r²SCAN+rVV10 gives a scandium-on-zirconium substitution (site 1 of 2) in trigonal TiZr2HfSe8 (space group P3m1) (1/8 substitution) a substitutional energy of 0.17 eV.
HSE06 hybrid DFT gives tetragonal Mo8C3P (space group P422) a V/N of 12.1 Å3/atom.